First-principles data

compound; symmetry; case; method; result
L10 FeAu; -; -; DFT (r2SCAN); "shear elastic modulus 49 GPa; Young modulus 134 GPa"
Ti4SiC2; Cmcm; -; r2SCAN+DMFT at 600 K with a fixed double counting, paramagnetic; "paramagnetic DMFT band gap 0.0 eV; DMFT mass renormalization 1.13; largest single-axis instantaneous local moment from dynamical mean-field theory 1.56 Bohr magnetons; maximum persistent local magnetic moment along one axis in the paramagnetic state (DMFT) 0.10 Bohr magnetons"
Sr2YTaO6(110); I4/m; -; DFT (r2SCAN); E_surf 1.14 J m⁻²
V5GaC2; Immm; -; DFT (r2SCAN); "shear elastic modulus 114 GPa; Young modulus 294 GPa"
Zr2ReIn(110); Fm-3m; -; DFT (r2SCAN); work function φ 4.28 eV
Ba4Ti3O10; Fmm2; -; r2SCAN+rVV10; mean atomic volume 13.8 Å3/atom
ordered Mg0.2Zn0.8Te; P3m1; -; derived from G0W0 from HSE06; G0W0 correction to the HSE06 band gap 0.50 eV
Sr2O(CN2); Pnma; (100)-oriented surface; DFT (r2SCAN); E_vac − E_VBM 4.68 eV
Hg2SiSe2S2; C2; -; r2SCAN+rVV10; "shear elastic modulus 19 GPa; Young modulus 50 GPa"
FeV2O6; C2/c; -; r2SCAN+U; "shear elastic modulus 18 GPa; Young modulus 49 GPa"
Hf7N8; P-1; -; DFT (r2SCAN); mean atomic volume 12.2 Å3/atom
BaSrNiWO6; F-43m; -; r2SCAN+U; "crystal density 7.32 g/cc; decomposition energy (negative if stable) 11 meV per atom"
Mg2Ga; P-62c; -; DFT (r2SCAN); computed VBM–CBM gap 0.00 eV
Cu2Al2Se3S; C2; -; r2SCANh; net spin moment 0.00 μ_B/atom
Ta2SbO6F; Imma; -; DFT (r2SCAN); heat of formation -2.60 eV atom⁻¹
stannite Cu2CdGeSe4; I-42m; -; DFT (r2SCAN); heat of formation -0.41 eV atom⁻¹